We ran PBEsol + defect scattering theory on iridium substituting for nickel (Ir_Ni) in nickel monoaluminide (NiAl) (Pm-3m) (remark: not checked against measurements) and found that its residual resistivity in the dilute limit is 3.34 μΩ cm per at.%.
We ran r2SCAN + defect scattering theory on Ca on Si's site in CaSi (Cmcm) (remark: not checked against measurements) and found that its residual resistivity in the dilute limit (averaged over directions) is 91.8 μΩ cm per at.%, its residual resistivity in the dilute limit (along a) is 86.8 μΩ cm per at.%, its residual resistivity in the dilute limit (along b) is 132 μΩ cm per at.% and its residual resistivity in the dilute limit (along c) is 56.5 μΩ cm per at.%.
We ran RPBE + defect scattering theory on off-center substitutional Ni at the Ti site in titanium disilicide (TiSi2) (Cmcm) (remark: not checked against measurements) and found that its residual resistivity in the dilute limit (averaged over directions) is 105 μΩ cm per at.%.
When a chlorine interstitial (Cl_i) in vanadium disilicide (VSi2) (P6222) is calculated with r2SCAN + defect scattering theory (remark: not checked against measurements; only the initial slope, as a whole at.% may add far less), the residual resistivity in the dilute limit (averaged over directions) is 95.2 μΩ cm per at.%, the residual resistivity in the dilute limit (along a) is 115 μΩ cm per at.% and the residual resistivity in the dilute limit (along c) is 56.5 μΩ cm per at.%.